| compound | symmetry | case | theory | remark | result |
|---|---|---|---|---|---|
| CdO (cadmium(II) oxide) | Fm-3m | biaxially strained by +0.8% in the (001) plane | r2SCAN+D4 | - | density of electronic states g(E) within roughly 0.2 eV on either side of the Fermi level 0.051 states/eV per atom |
| MoWPt4 | C2/m | - | MGGAC | - | density of electronic states g(E) within roughly 0.2 eV on either side of the Fermi level 0.548 states/eV per atom |
| NbAlF3 | Pm-3m | on the lattice of NbGaF3 | r2SCAN | - | density of electronic states g(E) within roughly 0.2 eV on either side of the Fermi level 1.278 states/eV per atom |
| TaWAl6 | C2/m | - | vdW-DF-C09 | - | density of electronic states g(E) within roughly 0.2 eV on either side of the Fermi level 0.406 states/eV per atom |
| Fe5Sn | Cmmm | - | PBEsol | - | density of electronic states g(E) within roughly 0.2 eV on either side of the Fermi level 0.989 states/eV per atom; spin polarisation of the electronic states near the Fermi level -34.25 %; largest atomic spin magnetic moment 2.452 μB |
| Pd7Al3 | C2/m | - | PBEsol | - | density of electronic states g(E) within roughly 0.2 eV on either side of the Fermi level 0.304 states/eV per atom; Hill shear modulus 64.30 GPa; E_Hill 172.7 GPa; νH 0.343; polycrystalline P-wave velocity 5.277 km s⁻¹; S-wave velocity of the polycrystalline material 2.580 km s⁻¹ |
| HfAuZn4 | P6/mmm | - | OFR2 | - | density of electronic states g(E) within roughly 0.2 eV on either side of the Fermi level 0.349 states/eV per atom |
| PtCu3 | Pm-3m | - | LDA | - | density of electronic states g(E) within roughly 0.2 eV on either side of the Fermi level 0.464 states/eV per atom |
| SrPb3 | Pm-3m | - | LDA | doubtful | density of electronic states g(E) within roughly 0.2 eV on either side of the Fermi level 0.398 states/eV per atom; Fermi velocity averaged over the Fermi surface 4.695 10⁵ m/s |
| Ti3Se5Te | R3 | - | r2SCAN+D3(BJ) | - | density of electronic states g(E) within roughly 0.2 eV on either side of the Fermi level 0.281 states/eV per atom |
| In3Te4 | R-3m | uniaxial [0001] strain of -1.5% | vdW-DF | - | density of electronic states g(E) within roughly 0.2 eV on either side of the Fermi level 0.210 states/eV per atom |
| Ni2Cu4Al | R3m | - | r2SCAN | - | density of electronic states g(E) within roughly 0.2 eV on either side of the Fermi level 0.610 states/eV per atom; largest atomic spin magnetic moment 0.525 μB |
| Nb3Hf3GeSi2 | P-62m | - | LAK | - | density of electronic states g(E) within roughly 0.2 eV on either side of the Fermi level 0.425 states/eV per atom |
| TiRuPtCu | Pmmm | pressure: 6 GPa | r2SCAN | - | density of electronic states g(E) within roughly 0.2 eV on either side of the Fermi level 0.858 states/eV per atom; Fermi velocity averaged over the Fermi surface 2.783 10⁵ m/s |
| Zr4N | Cmce | - | GAM | - | density of electronic states g(E) within roughly 0.2 eV on either side of the Fermi level 0.693 states/eV per atom |
| alpha-molybdenum monoboride | - | +3% [001] uniaxial strain, lateral dimensions fixed | PBEsol | - | density of electronic states g(E) within roughly 0.2 eV on either side of the Fermi level 0.350 states/eV per atom; energy relative to the unstrained structure 15.39 meV per atom; axial stress under uniaxial loading (tensile positive) 15.42 GPa |
| TaRh2 | Cmmm | - | WC | - | density of electronic states g(E) within roughly 0.2 eV on either side of the Fermi level 0.502 states/eV per atom |
| HfWB2 | Amm2 | - | r2SCAN | - | density of electronic states g(E) within roughly 0.2 eV on either side of the Fermi level 0.158 states/eV per atom |
| PtCu5In4 | P3m1 | constrained to the PtCu5Al4 lattice | r2SCAN | - | density of electronic states g(E) within roughly 0.2 eV on either side of the Fermi level 0.299 states/eV per atom |
| Mg2HfAu2Ga2 | R-3m | - | r2SCAN | - | density of electronic states g(E) within roughly 0.2 eV on either side of the Fermi level 0.354 states/eV per atom |
| SrPd5Ga2 | Immm | - | r2SCAN+D3(BJ) | - | density of electronic states g(E) within roughly 0.2 eV on either side of the Fermi level 0.286 states/eV per atom |
| Pu2O3 (plutonium(III) oxide) | P-3m1 | - | HSE06 | doubtful | density of electronic states g(E) within roughly 0.2 eV on either side of the Fermi level 0.361 states/eV per atom; spin polarisation of the electronic states near the Fermi level 100 % |
| Ti4Mo3 | Cm | pressure: 10 GPa | PBEsol | - | density of electronic states g(E) within roughly 0.2 eV on either side of the Fermi level 1.137 states/eV per atom |
| V5Mo | P-3m1 | - | HSE06 | doubtful: it relaxed to a cell whose proportions differ from the given one's by over 8% | density of electronic states g(E) within roughly 0.2 eV on either side of the Fermi level 0.851 states/eV per atom; Hill shear modulus 54.05 GPa; E_Hill 149.6 GPa; elastic tensor component C11 290.2 GPa; elastic tensor component C12 207.1 GPa; elastic tensor component C13 174.2 GPa |